breyite (monocalcium silicate), small electron polaron by r²SCAN => trapping energy 0.19 eV, level below conduction band 3.38 eV, distortion energy 3.19 eV
GST-124 [R3m], small electron polaron by r2SCAN+rVV10 (remark: no self-trapped carrier was found) => trapping energy 0.00 eV
BaMgO2 [Cmcm], hole trapped by its own lattice distortion by r²SCAN => trapping energy 0.39 eV, level above valence band 1.17 eV, distortion energy 0.78 eV
silicon oxide phosphate [R-3], hole trapped by its own lattice distortion by r²SCAN => trapping energy 0.84 eV, level above valence band 2.64 eV, distortion energy 1.80 eV
AlSiSe3 [P-31m], small electron polaron by r2SCAN+rVV10 (remark: no self-trapped carrier was found) => trapping energy 0.00 eV
Hf2RuPdBi2 [I-42d], self-trapped electron by r²SCAN (remark: no self-trapped carrier was found) => trapping energy 0.00 eV
Y4C7 [P21/c], small electron polaron by r²SCAN (remark: no self-trapped carrier was found) => trapping energy 0.00 eV
NaSmSe2 [R-3m], self-trapped hole by r2SCAN+rVV10 (remark: no self-trapped carrier was found) => trapping energy 0.00 eV
ordered MgSe0.2S0.8 [I4/mmm], small electron polaron by r²SCAN (remark: no self-trapped carrier was found) => trapping energy 0.00 eV
ordered In0.5Al0.5Sb [R3m], small electron polaron by r2SCAN+rVV10 (remark: no self-trapped carrier was found) => trapping energy 0.00 eV
cryolite-type sodium hexafluoroscandate, small electron polaron by r²SCAN => trapping energy 1.95 eV, level below conduction band 3.99 eV, distortion energy 2.04 eV, hopping barrier 0.69 eV
AgInGeTe4 [I-4], self-trapped hole by r2SCAN+rVV10 (remark: no self-trapped carrier was found) => trapping energy 0.00 eV
antiperovskite Na3OCl, hole trapped by its own lattice distortion by r²SCAN => trapping energy 0.96 eV, level above valence band 2.20 eV, distortion energy 1.24 eV, hopping barrier 0.15 eV
Zn3SeS2 [Cc], self-trapped hole by r²SCAN (remark: no self-trapped carrier was found) => trapping energy 0.00 eV
Sr2ZnSbP [P21/m], self-trapped electron by r2SCAN+rVV10 (remark: no self-trapped carrier was found) => trapping energy 0.00 eV
MgPt3O6 [Cmmm], hole trapped by its own lattice distortion by r²SCAN (remark: no self-trapped carrier was found) => trapping energy 0.00 eV
MgGa2SiAs4 [I-42m], small electron polaron by r²SCAN (remark: no self-trapped carrier was found) => trapping energy 0.00 eV
Re6Se7I4 [R3c], small electron polaron by r2SCAN+rVV10 => trapping energy 0.01 eV, level below conduction band 0.08 eV, distortion energy 0.07 eV
Mg3ZnO4 [Cm], self-trapped hole by r²SCAN => trapping energy 0.32 eV, level above valence band 0.94 eV, distortion energy 0.62 eV, hopping barrier 0.07 eV
TiFeRhAl [F-43m], hole trapped by its own lattice distortion by r²SCAN (remark: no self-trapped carrier was found) => trapping energy 0.00 eV
Ge2ON2 [Cmc21], small electron polaron by r²SCAN (remark: no self-trapped carrier was found) => trapping energy 0.00 eV
CaAgScS3 [P21/m], self-trapped hole by r²SCAN (remark: no self-trapped carrier was found) => trapping energy 0.00 eV
Ba2OTe [P4/nmm], small electron polaron by r2SCAN+rVV10 (remark: no self-trapped carrier was found) => trapping energy 0.00 eV
silver gallium germanium sulfide [I-4], small electron polaron by r²SCAN => trapping energy 0.24 eV, level below conduction band 1.18 eV, distortion energy 0.94 eV, hopping barrier 0.24 eV
GaO [P41212], self-trapped electron by r²SCAN => trapping energy 0.31 eV, level below conduction band 1.68 eV, distortion energy 1.37 eV, hopping barrier 0.31 eV
InAl2Sb3 [Cc], hole trapped by its own lattice distortion by r2SCAN+rVV10 (remark: no self-trapped carrier was found) => trapping energy 0.00 eV
calcium scandium oxide [Cmcm], hole trapped by its own lattice distortion by r²SCAN => trapping energy 0.48 eV, level above valence band 1.63 eV, distortion energy 1.15 eV, hopping barrier 0.09 eV
barium aluminum borate difluoride [P-62c], hole trapped by its own lattice distortion by r²SCAN => trapping energy 1.19 eV, level above valence band 2.92 eV, distortion energy 1.73 eV
Sr2Pt(OH)8 [P21/c], hole trapped by its own lattice distortion by r²SCAN => trapping energy 0.81 eV, level above valence band 1.70 eV, distortion energy 0.89 eV
CuGa3As2Te2 [P-4m2], self-trapped hole by r2SCAN+rVV10 (remark: no self-trapped carrier was found) => trapping energy 0.00 eV
Li8TaNb7O24 [R3], self-trapped hole by r²SCAN => trapping energy 0.76 eV, level above valence band 2.13 eV, distortion energy 1.37 eV
ordered Ga1.5Al0.5O3 [R-3], hole trapped by its own lattice distortion by r²SCAN => trapping energy 0.72 eV, level above valence band 2.06 eV, distortion energy 1.34 eV, hopping barrier 0.37 eV